BaSrLuBiO6 (Pc, monoclinic) was studied in r2SCAN, where its Ba 5p orbital occupancy per atom equals 5.9, its centroid of the occupied Ba 5p PDOS (E_VBM = 0) equals -10.33 eV, its Lu 5d orbital occupancy per atom equals 1.3, its centroid of the occupied Lu 5d PDOS (E_VBM = 0) equals -2.30 eV, its Lu 4f orbital occupancy per atom equals 14 and its centroid of the occupied Lu 4f PDOS (E_VBM = 0) equals -1.49 eV.

Within r2SCAN, Rb2Tl2CdF6 (C2/m, monoclinic) is found to have a Rb 4p orbital occupancy per atom of 6.0, a centroid of the occupied Rb 4p PDOS (E_VBM = 0) of -8.59 eV, a Tl 6s orbital occupancy per atom of 1.8, a centroid of the occupied Tl 6s PDOS (E_VBM = 0) of -2.47 eV, a Tl 6p orbital occupancy per atom of 0.5 and a centroid of the occupied Tl 6p PDOS (E_VBM = 0) of -2.49 eV.

Within r2SCAN+rVV10, Sb2Br9 (P-3m1, trigonal) is found to have a Sb 5s orbital occupancy per atom of 1.5, a mean energy of the filled antimony 5s states measured from the Fermi level of -9.81 eV, a Sb 5p orbital occupancy per atom of 2.3, a Br 4p orbital occupancy per atom of 5.3 and a mean energy of the filled bromine 4p states measured from the Fermi level of -1.58 eV.

Within r2SCAN, NdY3S6 (P21/m) is found to have a Nd 5d orbital occupancy per atom of 1.8, an Y 4d orbital occupancy per atom of 1.7, a S 3p orbital occupancy per atom of 4.8 and a centroid of the occupied S 3p PDOS (E_VBM = 0) of -2.14 eV.

Cu15AuAl4 (P4/mmm) was studied in r2SCAN, where its Cu 3d orbital occupancy per atom equals 9.8, its mean energy of the filled copper 3d states measured from the Fermi level equals -3.38 eV, its Au 5d orbital occupancy per atom equals 9.7, its mean energy of the filled gold 5d states measured from the Fermi level equals -5.22 eV, its Al 3p orbital occupancy per atom equals 2.7 and its mean energy of the filled aluminum 3p states measured from the Fermi level equals -4.13 eV.

Within r2SCAN, SrCuAs (P63/mmc, hexagonal) is found to have a Cu 3d orbital occupancy per atom of 9.8, a centroid of the occupied Cu 3d PDOS (E_VBM = 0) of -3.41 eV, an As 4s orbital occupancy per atom of 1.7, a centroid of the occupied As 4s PDOS (E_VBM = 0) of -11.42 eV, an As 4p orbital occupancy per atom of 4.7 and a centroid of the occupied As 4p PDOS (E_VBM = 0) of -3.25 eV.

Cs2Mo3As3 (P-6m2, hexagonal) was studied in r2SCAN+rVV10, where its As 4p orbital occupancy per atom equals 3.9 and its mean energy of the filled arsenic 4p states measured from the Fermi level equals -2.47 eV.

Within r2SCAN, Ac3Re2O10 (C2/m, monoclinic) is found to have an O 2p orbital occupancy per atom of 4.7 and a centroid of the occupied O 2p PDOS (E_VBM = 0) of -3.99 eV.